Calculated properties

PBE+D3(BJ) predicts that the neutral Mo vacancy (next to 3 Se and 3 Te) in trigonal ordered MoSe1.5Te0.5 in P3m1, #156 (periodic cell with 24 atoms) (remark: doubtful: the moment doesn't fit the electron count, so bands are partly filled on this k-mesh) has a total magnetic moment per cell of 0.731 μ_B and a largest local spin magnetic moment μ_spin of 0.077 μ_B.

PBE predicts that a (11-20)-oriented surface of rhombohedral ordered In0.25Ga0.75Sb in R3m, #160 (slab thickness = 6.7 Å) has a mean NN distance of 2.707 Å, a vertical distance between the film's topmost and bottommost nuclei of 5.284 Å and a shortest interatomic distance d_min of 2.668 Å.

HSE06@PBE predicts that a two-dimensional crystal of monoclinic SnPtS4 in C2/m, #12 (1L) has an electron affinity χ of 4.4 eV.

PET-MAD-S 1.6 (machine-learned potential) gives Zr substituting for Y (10-fold site) in Y5Ir3 in P4/ncc (1 in 20) an energy of substitution of -0.2 eV.

LDA predicts that HfOTe in P3m1 has a mean density of states in a window of roughly ±0.2 eV centred on EF of 0.353 states/eV per atom and an average vF of 3.315 10⁵ m/s.

r2SCAN predicts that a (100)-oriented surface of FeB-type titanium monosilicide (slab thickness = 6.5 Å) has an ionization potential of 3.0 eV.

PBE predicts that the neutral Cu vacancy in tetragonal RbCu4S3 in P4/mmm, #123 (supercell size: 32 atoms, reference: pure elements) has an E_form of 0.3 eV.

LDA gives a substitutional Nb impurity at the Ti site in ilmenite magnesium metatitanate (with 25% niobium) a total magnetic moment per cell of 1 μ_B and a largest local spin magnetic moment μ_spin of 0.335 μ_B.

HSEsol predicts that N substituting for O (next to 2 Ta) in TaNbO5 in Pm (1 in 20) has a calculated widest band gap in the vicinity of the Fermi level of 2.163 eV, a calculated gap between the highest occupied and lowest unoccupied levels of 2.163 eV, a total magnetic moment per cell of 1 μ_B and a largest local spin magnetic moment μ_spin of 0.635 μ_B.

In the lab, NiSi (Pnma) shows a work function of 4.82 eV. AM05 gives a (100)-oriented surface of MnP-type nickel monosilicide (slab thickness = 10.3 Å) an electron work function of 4.7 eV.

HSE06@PBE predicts that a (110)-oriented surface of chalcopyrite MgSnAs2 in I-42d, #122 (slab thickness = 6.5 Å) has an ionization potential of 5.5 eV.

r²SCAN+rVV10 gives a sheet of MoSSe in P-3m1 (2 layers) an ionization potential of 4.8 eV.

PBE gives monoclinic ordered Sn1.5Ge1.5N4 in Pm, #6 a calculated widest band gap in the vicinity of the Fermi level of 0.531 eV and a calculated gap between the highest occupied and lowest unoccupied levels of 0.531 eV.

PET-MAD-S 1.6 (machine-learned potential) gives a (11-20)-oriented surface of trigonal ordered Si0.5Ge0.5 in P3m1, #156 (film thickness: 4.0 Å, termination: H) a γ (relative to bulk and molecular H2) of 0.313 J m⁻².

HSE06@PBE predicts that a (110)-oriented surface of tetragonal niobium mononitride (NbN) in I4_1md, #109 (slab thickness = 7.2 Å) has a calculated direct band gap of 0.455 eV.

PBEsol gives cubic FeIn2O4 in Fd-3m, #227 a lattice constant a of 8.957 Å, a crystal density of 6.460 g/cc, a mean NN distance of 2.063 Å and a Fe–neighbour distance averaged over the 4 closest atoms of 2.008 Å.

PBE predicts that a (010)-oriented surface of monoclinic ordered Sb2Se0.5Te2.5 in Cm, #8 (slab thickness = 6.3 Å) has an electron work function of 4.3 eV.

HSE06@PBE predicts that a slab cut parallel to the (110) plane of gallium(III) arsenide (GaAs) (roughly 10 angstroms thick) has a calculated direct band gap of 1.504 eV.

PET-OMAD-S (machine-learned potential) gives monoclinic Bi2Sb4Se3Te6 in C2/m, #12 (remark: doubtful: it includes the strain energy of another functional's geometry) an E_f of -0.2 eV/atom.

r2SCAN predicts that the neutral Ti vacancy (site 2 of 3) in monoclinic Ti3IrSi4 in Pm, #6 (periodic cell with 32 atoms) has an avg. 1NN radial relaxation around the defect (+ outward, − inward) of -0.110 Å and a largest displacement magnitude among host-lattice atoms of 0.162 Å.

MACE-MPA-0 (machine-learned potential) predicts that trigonal NdMn6Si3Ge3 in P3m1, #156 has a compression modulus of 120 GPa.

r2SCAN predicts that the neutral O interstitial in cubic dimagnesium silicide (Mg2Si) in Fm-3m, #225 (periodic cell with 24 atoms) has a largest displacement magnitude among host-lattice atoms of 0.345 Å.

MACE-MPA-0 (machine-learned potential) predicts that rhombohedral PtTe in R-3m, #166 has an E_f of -0.4 eV/atom.

HSE06@PBE predicts that a two-dimensional crystal of trigonal ordered GaTe0.5Se0.5 in P-3m1, #164 (1L) (remark: doubtful) has an ionization potential of 5.8 eV.